Task: estimate the r²SCAN result for an interstitial chlorine atom (Cl(i)) in NbAl3 (niobium trialuminide) (space group I4/mmm, #139) (other low-energy Cl position, neighbors Al ×5 and Nb ×1, 1.43 Å to the nearest regular Al lattice site, off-site host Al).
Answer: lowest of the three local vibrational mode energies of Cl (host atoms fixed) 24 meV, second-lowest of the three local vibrational mode energies of Cl (host atoms fixed) 38 meV and vibrational quantum hν of Cl in a rigid host (stiffest of three modes) 46 meV